Crystal & Case & Method & Remark & Energy relative to 2 perovskite SrZrO3 + 1 rock-salt SrO [meV per formula unit] \\
\hline
RP-type layered perovskite Sr3Zr2O7 & stress σ = 0 & LDA & not checked against measurements & 122.7 \\